BaNiF6 (R-3m), holes by r²SCAN+U with spin–orbit coupling -> S (600 K, doping 1e+18 cm⁻³) 792 μV K⁻¹, S (600 K, doping 1e+19 cm⁻³) 594 μV K⁻¹, S (600 K, doping 1e+20 cm⁻³) 396 μV K⁻¹, S (600 K, doping 1e+21 cm⁻³) 210 μV K⁻¹
CaMoN3 (No. 12), mobile electrons by HSE06 with spin–orbit coupling -> S (600 K, doping 1e+18 cm⁻³) -796 μV K⁻¹, S (600 K, doping 1e+19 cm⁻³) -597 μV K⁻¹, S (600 K, doping 1e+20 cm⁻³) -399 μV K⁻¹, S (600 K, doping 1e+21 cm⁻³) -205 μV K⁻¹
SrY2Si3O10 (No. 2), free holes by r²SCAN with spin–orbit coupling (remark: The holes are so heavy that they may hop rather than move in bands, which the calculation assumes) -> S (600 K, doping 1e+18 cm⁻³) 779 μV K⁻¹, S (600 K, doping 1e+19 cm⁻³) 580 μV K⁻¹, S (600 K, doping 1e+20 cm⁻³) 382 μV K⁻¹, S (600 K, doping 1e+21 cm⁻³) 186 μV K⁻¹
Mg2Ta2O7 (No. 2), mobile electrons by HSE06 with spin–orbit coupling -> S (600 K, doping 1e+18 cm⁻³) -715 μV K⁻¹, S (600 K, doping 1e+19 cm⁻³) -518 μV K⁻¹, S (600 K, doping 1e+20 cm⁻³) -324 μV K⁻¹, S (600 K, doping 1e+21 cm⁻³) -152 μV K⁻¹
Na(H3PO4)(HSO4) (No. 4), free holes by HSE06 with spin–orbit coupling (remark: The holes are so heavy that they may hop rather than move in bands, which the calculation assumes) -> S (600 K, doping 1e+18 cm⁻³) 833 μV K⁻¹, S (600 K, doping 1e+19 cm⁻³) 635 μV K⁻¹, S (600 K, doping 1e+20 cm⁻³) 436 μV K⁻¹, S (600 K, doping 1e+21 cm⁻³) 235 μV K⁻¹
Mg2AuGaSe4 (I-42m), holes by r²SCAN with spin–orbit coupling (remark: The undoped crystal's own electrons and holes change the coefficient by 10 μV/K or more up to 10¹⁸ per cm³ at 900 K, and the second set's often at heavier doping and lower temperature too. Those values hang on the gap, and on giving electrons and holes the same relaxation time. r2SCAN usually makes a gap too narrow. HSE06 gives these bands a gap of 1.85 eV) -> S (600 K, doping 1e+18 cm⁻³) 802 μV K⁻¹, S (600 K, doping 1e+19 cm⁻³) 603 μV K⁻¹, S (600 K, doping 1e+20 cm⁻³) 405 μV K⁻¹, S (600 K, doping 1e+21 cm⁻³) 208 μV K⁻¹
Mg2ZnTe3 (No. 9), free holes by HSE06 with spin–orbit coupling -> S (600 K, doping 1e+18 cm⁻³) 608 μV K⁻¹, S (600 K, doping 1e+19 cm⁻³) 410 μV K⁻¹, S (600 K, doping 1e+20 cm⁻³) 220 μV K⁻¹, S (600 K, doping 1e+21 cm⁻³) 72 μV K⁻¹
Ca2Mg2CuP3 (No. 194), mobile electrons by r²SCAN with spin–orbit coupling (remark: The undoped crystal's own electrons and holes change the coefficient by 10 μV/K or more up to 10¹⁹ per cm³ at 900 K, and the second set's often at heavier doping and lower temperature too. Those values hang on the gap, and on giving electrons and holes the same relaxation time. r2SCAN usually makes a gap too narrow. HSE06 gives these bands a gap of 1.15 eV) -> S (600 K, doping 1e+18 cm⁻³) -593 μV K⁻¹, S (600 K, doping 1e+19 cm⁻³) -402 μV K⁻¹, S (600 K, doping 1e+20 cm⁻³) -212 μV K⁻¹, S (600 K, doping 1e+21 cm⁻³) -86 μV K⁻¹
indium niobate (InNbO4) (No. 13), mobile electrons by r²SCAN with spin–orbit coupling -> S (600 K, doping 1e+18 cm⁻³) -760 μV K⁻¹, S (600 K, doping 1e+19 cm⁻³) -562 μV K⁻¹, S (600 K, doping 1e+20 cm⁻³) -364 μV K⁻¹, S (600 K, doping 1e+21 cm⁻³) -176 μV K⁻¹
TiGe2O6 (No. 15), mobile electrons by HSE06 with spin–orbit coupling -> S (600 K, doping 1e+18 cm⁻³) -743 μV K⁻¹, S (600 K, doping 1e+19 cm⁻³) -545 μV K⁻¹, S (600 K, doping 1e+20 cm⁻³) -348 μV K⁻¹, S (600 K, doping 1e+21 cm⁻³) -167 μV K⁻¹
Bi3SbS6 (No. 11), mobile electrons by r²SCAN with spin–orbit coupling (remark: The undoped crystal's own electrons and holes change the coefficient by 10 μV/K or more up to 10¹⁸ per cm³ at 900 K, and the second set's often at heavier doping and lower temperature too. Those values hang on the gap, and on giving electrons and holes the same relaxation time. r2SCAN usually makes a gap too narrow. HSE06 gives these bands a gap of 1.19 eV) -> S (600 K, doping 1e+18 cm⁻³) -543 μV K⁻¹, S (600 K, doping 1e+19 cm⁻³) -347 μV K⁻¹, S (600 K, doping 1e+20 cm⁻³) -160 μV K⁻¹, S (600 K, doping 1e+21 cm⁻³) -48 μV K⁻¹
TlSe-type In0.5Ga0.5Te, free holes by r²SCAN with spin–orbit coupling (remark: The undoped crystal's own electrons and holes change the coefficient by 10 μV/K or more up to 10²⁰ per cm³ at 300 K, up to 10²⁰ at 600 K and up to 10²⁰ at 900 K, and the second set's often at heavier doping and lower temperature too. Those values, of which some even have their sign reversed, hang on the overlap, and on giving electrons and holes the same relaxation time. r2SCAN can close a real gap. HSE06 gives these bands a gap of 0.05 eV) -> S (600 K, doping 1e+18 cm⁻³) -24 μV K⁻¹, S (600 K, doping 1e+19 cm⁻³) -14 μV K⁻¹, S (600 K, doping 1e+20 cm⁻³) 58 μV K⁻¹, S (600 K, doping 1e+21 cm⁻³) 29 μV K⁻¹
ZrSnF6 (No. 13), mobile electrons by HSE06 with spin–orbit coupling -> S (600 K, doping 1e+18 cm⁻³) -673 μV K⁻¹, S (600 K, doping 1e+19 cm⁻³) -475 μV K⁻¹, S (600 K, doping 1e+20 cm⁻³) -282 μV K⁻¹, S (600 K, doping 1e+21 cm⁻³) -106 μV K⁻¹
BiMg2VO6 (No. 63), free holes by r²SCAN with spin–orbit coupling -> S (600 K, doping 1e+18 cm⁻³) 750 μV K⁻¹, S (600 K, doping 1e+19 cm⁻³) 551 μV K⁻¹, S (600 K, doping 1e+20 cm⁻³) 353 μV K⁻¹, S (600 K, doping 1e+21 cm⁻³) 161 μV K⁻¹
AgBi4F13 (I-4), electrons by HSE06 with spin–orbit coupling (remark: The electrons are so heavy that they may hop rather than move in bands, which the calculation assumes) -> S (600 K, doping 1e+18 cm⁻³) -789 μV K⁻¹, S (600 K, doping 1e+19 cm⁻³) -591 μV K⁻¹, S (600 K, doping 1e+20 cm⁻³) -392 μV K⁻¹, S (600 K, doping 1e+21 cm⁻³) -190 μV K⁻¹
TiS3 (P21/m), holes by r²SCAN with spin–orbit coupling (remark: The undoped crystal's own electrons and holes change the coefficient by 10 μV/K or more up to 10¹⁹ per cm³ at 600 K and up to 10¹⁹ at 900 K, and the second set's often at heavier doping and lower temperature too. Those values hang on the gap, and on giving electrons and holes the same relaxation time. r2SCAN usually makes a gap too narrow. HSE06 gives these bands a gap of 1.08 eV) -> S (600 K, doping 1e+18 cm⁻³) 273 μV K⁻¹, S (600 K, doping 1e+19 cm⁻³) 402 μV K⁻¹, S (600 K, doping 1e+20 cm⁻³) 220 μV K⁻¹, S (600 K, doping 1e+21 cm⁻³) 94 μV K⁻¹